DFT results

Chevrel-phase Mo6SnSe8 | OFR2 | mean density of states in a window of roughly ±0.4 eV centred on E_F 0.456 states/eV per atom
Nb4O5 (niobium oxide) (P42/nmc, no. 137), As_{O} (site 2 of 2), 1 in every 20 substituted | BEEF-vdW | mean density of states in a window of roughly ±0.4 eV centred on E_F 0.331 states/eV per atom
Li2CaAg2P2 (lithium calcium silver phosphide) (R-3m, no. 166), (11-20) surface plane, film 10.6 angstroms in thickness | DFT-r2SCAN | calculated energy gap 0.4 eV
intermetallic PtNi5Al6 (Pmmm, no. 47), neutral V_{Ni} (site 1 of 3), 24-atom host supercell | SOGGA11 | mean density of states in a window of roughly ±0.4 eV centred on E_F 0.428 states/eV per atom
body-centered cubic V, Bi_{V}, 1 in every 32 substituted | PET-OMAD-S (machine-learned potential) | substitutional energy 0.6 eV
Sc2HfPt9 (P4/mmm) | DFT (LDA) | mean density of states in a window of roughly ±0.4 eV centred on E_F 0.535 states/eV per atom
intermetallic Ta2NbFe9 (R-3m, no. 166), neutral V_{Ta}, 36-atom supercell, referenced to the pure elements | SevenNet-0 (machine-learned potential) | formation energy 3.1 eV
Ba2LaRuO6 (barium lanthanum ruthenium oxide) (P-1, no. 2), neutral La_{Ba}, 30-atom host supercell | r2SCAN0 (remark: not the ground state) | calculated energy of the lowest unoccupied state relative to the highest occupied state 0.000 eV | net spin magnetisation per cell 8 μB | maximum site-projected spin moment 2.197 μB
LaPdSi (lanthanum palladium silicide) (P63/mmc, no. 194), Sn_{Si}, 1 in every 8 substituted | DFT-HSE06 | substitutional energy 0.2 eV
CsUTiTe5 (cesium uranium titanium telluride) (Pmma, no. 51), neutral H_{i}, 32-atom host supercell | DFT-r2SCAN | mean density of states in a window of roughly ±0.4 eV centred on E_F 0.389 states/eV per atom | electron spin polarization in an energy window around E_F 51.96 % | net spin magnetisation per cell 9.186 μB | maximum site-projected spin moment 2.170 μB
intermetallic CrAu5 (Cmmm, no. 65) | DFT-r2SCAN | lattice constant a 4.152 angstrom | cell length b 12.33 angstrom | cell length c 4.033 angstrom
CrWN2 (chromium tungsten nitride) (Cm, no. 8), Ni_{Cr}, 1 in every 8 substituted | DFT-PBEsol | mean density of states in a window of roughly ±0.4 eV centred on E_F 0.408 states/eV per atom | electron spin polarization in an energy window around E_F -1.36 % | net spin magnetisation per cell 2.713 μB | maximum site-projected spin moment 2.140 μB
TiMo3S6Se2 (Pmm2), neutral Mo vacancy (next to 6 S), 24-atom cell, from the pure elements | mBEEF (remark: doubtful: it includes the strain energy of another functional's geometry) | formation energy 4.2 eV
Pb7S2Se2Te3 (C2/m), neutral Pb-on-S antisite, 42-atom cell | DFT-r2SCAN | mean radial displacement of the defect's first coordination shell (positive outward) 0.137 angstrom | largest host-atom relaxation distance 0.303 angstrom
intermetallic YScIr (010) surface (Pnma, no. 62), film 12.7 angstroms in thickness | r2SCAN+SOC | mean density of states in a window of roughly ±0.2 eV centred on E_F 0.824 states/eV per atom
Ca2Ni4CuGe3 (P-4m2) | DFT (LDA) | mean density of states in a window of roughly ±0.4 eV centred on E_F 0.637 states/eV per atom